DFT results

Crystal & Space group & System & Theory & Result \\
\hline
wurtz-kesterite Cu2ZnSiS4 & - & - & r²SCAN & rms vibrational amplitude of Si in the a direction at 298 K 0.079 angstrom; rms displacement of Si along the b axis at 298 K 0.081 angstrom; root-mean-square displacement of silicon along the c axis at 298 K 0.080 angstrom; rms vibrational amplitude of S in the a direction at 298 K 0.085 angstrom; rms displacement of S along the b axis at 298 K 0.089 angstrom; root-mean-square displacement of sulfur along the c axis at 298 K 0.086 angstrom \\
HfTiSe4 & P2/m & electron transport & HSE06+SOC & S (600 K, doping 1e+18 cm⁻³) 66 μV K⁻¹; S (600 K, doping 1e+19 cm⁻³) -269 μV K⁻¹; S (600 K, doping 1e+20 cm⁻³) -288 μV K⁻¹; S (600 K, doping 1e+21 cm⁻³) -132 μV K⁻¹ \\
anhydrite (CaSO4) & Cmcm & - & r²SCAN & root mean square displacement (RMSD) of oxygen atoms along a single axis at 0 K 6.2 pm; root mean square displacement (RMSD) of oxygen atoms along a single axis at 300 K 10.7 pm; root mean square displacement (RMSD) of sulfur atoms along a single axis at 0 K 4.2 pm; root mean square displacement (RMSD) of sulfur atoms along a single axis at 300 K 7.8 pm; root mean square displacement (RMSD) of calcium atoms along a single axis at 0 K 4.9 pm; root mean square displacement (RMSD) of calcium atoms along a single axis at 300 K 8.7 pm \\
inverse spinel NiFe2O4 & Imma & 600 K & r2SCAN+U & median mean free path of heat carriers 67 nm; median heat-carrier speed 3.9 km s⁻¹; median lifetime of heat-carrying phonons 14 ps \\
LaZnPO & P4/nmm & - & r²SCAN & specific heat cv at 298 K 0.354 kJ/(kg K) \\
CuRhSiS4 & Imma & 300 K & r²SCAN & force from third-order IFCs as % of that from second-order IFCs at classical thermal displacements 14; 4ph percentage of the scattering rate of heat-carrying modes 6; 100 × κC/(κP + κC) 2 \\
NiPS3 & R-3 & - & r2SCAN+rVV10 & √⟨u²⟩ per Cartesian component for Ni at 298 K 0.099 angstrom; √⟨u²⟩ per Cartesian component for P at 298 K 0.086 angstrom; √⟨u²⟩ per Cartesian component for S at 298 K 0.095 angstrom \\
Pd8In2Se & P4/mmm & - & r²SCAN & ρ(300 K) 25.0 μΩ-cm \\
InGaTe3 & Cc & - & r2SCAN and r2SCAN+rVV10 & max. EO coefficient rij 14.7 pm/V; (n³r)_max 477 pm/V; largest n³r divided by the dielectric constant along the field 31.1 pm/V \\
CdZnTe2 & P3m1 & - & r2SCAN+SOC & S_undoped(600 K) with DOS scattering -848 μV K⁻¹; S_undoped(900 K) with DOS scattering -576 μV K⁻¹ \\
Hf2V3Co & R-3m & - & PBEsol+SOC & plasma frequency along the a axis 2.6 eV; Drude plasma energy ħω_p in the c direction 3.0 eV \\
Pt7Cu & Fm-3m & 300 K & r²SCAN & median mean free path of heat carriers 11 nm; median heat-carrier speed 1.7 km s⁻¹; median lifetime of heat-carrying phonons 5.3 ps \\